Calculated properties

Q: What does harmonic transition-state theory on r²SCAN+rVV10//rev-vdW-DF2 give for SiH2Br2(ads) → SiHBr2(ads) + H(ads) on hexagonal MoSi2(10-11) (Si termination) (remark: the same calculation in rev-vdW-DF2 missed its lab check on barriers; the surface itself rearranges; a bond is so stretched that an adsorbate may be little more than its pieces; the saddle is mainly another motion than the bond's breaking; further bonds break past the saddle)?
A: The common logarithm of the rate constant of the back reaction in s⁻¹ per site, at 300 °C and unit coverages is -0.6.

Task: estimate the PBEsol (partly with r²SCAN force constants) + T-matrix result for a substitutional palladium impurity (Pd_C) in diamond (carbon) (q = +2) (remark: not checked against measurements; from a small supercell, whose images affect the defect strongly).
Answer: ν_res, lowest resonant scattering frequency of phonons, sharp or broad, from phase shifts 5.5 THz

Q: What does r²SCAN on r²SCAN+rVV10 geometries give for intact adsorbed Hf(OtBu)4 on clean Mo(110) surface (θ = 0.65 nm⁻²)?
A: The electron work function (EWF) with adsorbate is 3.07 eV.

Task: estimate the harmonic transition-state theory on r²SCAN+rVV10//rev-vdW-DF2 result for the dissociation of Ru(acac)3* into Ru(acac)2* and acac* on Ru(0001) with 5.0 preadsorbed O atoms per nm² (1.59 nm² cell, acac: acetylacetonate) (remark: the same calculation in rev-vdW-DF2 missed its lab check on clean surfaces' barriers; the barrier may be far too high, as the path may not begin at the reactant's lowest pose; any barrier to entering the layer is left out; DFT didn't follow the whole path; may be too fast, as any rise to the separated fragments isn't counted).
Answer: log10(reaction probability per collision from the gas) at 300 °C, site blocking by the layer ignored 0.0

Q: What does r²SCAN+rVV10 give for one HF molecule in amorphous SiO2 of ordinary density, built by bond switching (at one cell's bottleneck, in a ring of 7 Si and 7 O atoms, centred 2.45 Å from the nearest atom of the undisturbed glass, closest contact H to O 1.62 Å, at the transition state) (remark: the glass is a bond-switching model)?
A: The QTAIM charge of the molecule is -0.05 e, the bond distance within the molecule is 0.951 Å, the max. atomic displ. (host atoms) is 0.22 Å and the glass strain energy is 0.16 eV.

Task: estimate the optB88-vdW//rev-vdW-DF2 result for the reaction Sc(Me-amd)Cp2* → Sc(Me-amd)(Cp)* + (Cp)* on Al/Sc-terminated Al3Sc(111) precovered with 2.5 CH3CH(CH2)CH3 per nm² (2.03 nm² cell, Me-amd: N,N'-dimethylacetamidinate) (remark: the same calculation in rev-vdW-DF2 missed its lab check on clean surfaces' barriers; the barrier may be far too high, as the path may not begin at the reactant's lowest pose; the barrier may be far too high, as the top wasn't joined to the reactant; any barrier to entering the layer is left out; no saddle, as the path falls straight to the products).
Answer: barrier along the proposed path, relative to the gas-phase reactant -0.32 eV

Q: What does r²SCAN+rVV10 give for a C atom (bonded to H, O and 2 C) of intact adsorbed iPrOH on bare hexagonal La2O3(0001) (coverage 0.83 per nm²)?
A: The r(C-H) is 1.10 Å, the r(C-O) is 1.43 Å, the smallest bond length d(C–C) is 1.51 Å, the longest C–C bond is 1.52 Å and the vertical distance above the highest heavy atom of the adsorbate-free surface is 2.7 Å.

Task: estimate the r²SCAN+rVV10//rev-vdW-DF2 result for the reaction Si2Cl6* → SiCl2SiCl3* + Cl* on Si-terminated CoSi2(111) precovered with 5.4 Co per nm² (1.12 nm² cell) (remark: the same calculation in rev-vdW-DF2 missed its lab check on clean surfaces' barriers; may include the slab's own magnetism; the saddle is mainly another motion than the bond's breaking).
Answer: barrier height from the adsorbed reactant to the transition state 0.08 eV and apparent activation energy relative to the gas-phase reactant -1.02 eV

Q: What does DFT (PBEsol) give for the band of the Ga-C stretch of CH3 bonded to Ga (one mode per cell) at the reacting site before the step AlMe2* → AlMe* + Me* (earlier: AlMe3 monomer dissociates at its bond to Me) on bare amorphous-InGaZnO4 surface (1.2 nm² surface cell) (remark: not checked against measurements; one small patch, and a learned potential made the glass; rough, from few k-points)?
A: The absolute IR intensity A per cell (E ∥ surface, both directions summed) is 15 km/mol.

Q: What does HSE06 ΔSCF give for a Si atom (bonded to 3 Si at 2.34 to 2.48 Å; 2.0 Å from the defect's centre; 7.7 Å into the Si0.5Ge0.5 from the other interface) at a Ge vacancy (charge 0; 7.8 Å into the Si0.5Ge0.5 from the interface) in a stack of fully strained Si0.5Ge0.5 epilayer on (001)-oriented silicon (remark: atoms' shifts narrowly missed their lab check; one small model of the interface; the frozen core made Si's shifts 12% too large in test molecules)?
A: The Si 2p core-level shift (CLS) from the mean binding energy inside the Si0.5Ge0.5 in the absence of the defect is -0.01 eV.

Q: What does r²SCAN with half a core hole give for an O atom (neighbours Ga at 1.94 Å (which has 5 O), In at 2.17 Å (6 O), In at 2.26 Å (5 O), In at 2.26 Å (5 O)) in amorphous In-Ga oxide (In:Ga = 3:1) (defect-free, quenched sample 8, 1 eV broadening, energy scale calibrated to ZnO's measured peak) (remark: such values missed their lab check; a learned potential made the glass)?
A: The oxygen K-edge XAS onset (0.25 Mb cross-section threshold) is 531.49 eV, the O K-edge XAS intensity-weighted average energy (IWAE, 528–548 eV) is 538.76 eV, the position of the 1st of 4 absorption peaks at the O K edge is 533.7 eV, the E_peak (O K-edge XAS, 2nd of 4 peaks) is 537.3 eV, the energy position of peak 3 of 4 in the O K-edge absorption spectrum is 540.2 eV and the E_peak (O K-edge XAS, peak 4 of 4) is 546.3 eV.

Task: estimate the DFT (r2SCAN) result for a Zn atom (with a share of the trapped electrons; neighbours O at 1.92, 2.03 and 2.09 Å; nearest metal Zn at 2.58 Å; 1.6 Å from the defect) at an O vacancy (charge 0; the missing O was bonded to 3 In and 2 Zn; nearest metals Zn at 1.6 Å, In at 1.9 Å, In at 2.4 Å, Zn at 2.4 Å and In at 2.7 Å) in amorphous In-Zn oxide (In:Zn = 1:2) (remark: not checked against measurements; a learned potential made the glass; includes a lasting rearrangement of the glass; with the core hole its sign may differ).
Answer: Zn 1s BE shift (initial state only) vs. mean Zn BE of the defect-free film 0.60 eV and defect-induced initial-state shift in the Zn 1s binding energy of the same atom 0.56 eV

Q: What does HISS give for nitrogen vacancy near the interface of (0001)-oriented Al0.25Ga0.75N with Al2O3 (3.5 Å inside Al0.25Ga0.75N from its N-polar (000-1) interface with Al2O3 (interface 2), bonded to 4 Ga) (remark: one site in one model; shallow levels aren't counted)?
A: The stable charge state at the VBM of Al0.25Ga0.75N is 3 e and the stable defect charge state at EF = EC of Al0.25Ga0.75N is -1 e.

Task: estimate the rev-vdW-DF2 result for Rh(CH2CHCHCH)(ads) on Rh(100).
Answer: minimum Rh-Rh bond length between adsorbate and surface 2.50 Å, d_min(C–Rh), adsorbate C to surface Rh 2.04 Å, length of the longest C-C bond within the adsorbed species 1.47 Å and longest Rh–C bond in the adsorbed species 2.31 Å

Q: What does harmonic transition-state theory on r²SCAN+rVV10//rev-vdW-DF2 give for Ni(PF3)4* → Ni(PF3)3* + PF3* on the Ni/Si-terminated NiSi(010) surface (b < a < c) (remark: the same calculation in rev-vdW-DF2 missed its lab check on barriers; the surface itself rearranges; only an estimate, as no saddle converged)?
A: The log10 of the forward rate constant in s⁻¹ at 200 °C is -1.1, the log10 of the forward rate constant in s⁻¹ at 300 °C is 1.3, the log10 of the forward rate constant in s⁻¹ at 400 °C is 2.9, the common logarithm of the rate constant of the back reaction in s⁻¹ per site, at 300 °C and unit coverages is -13.8 and the log10 of the reactive sticking probability at 300 °C is -11.2.

Q: What does DFT (PBEsol) give for AlNi2Lu2 (Immm, #71) (remark: not checked against measurements)?
A: The λep is 0.301, the λtr along the a axis is 0.304, the electron–phonon transport coupling parameter λtr for current along b is 0.312, the c-axis transport electron–phonon coupling constant is 0.337 and the ω_log is 14.6 meV.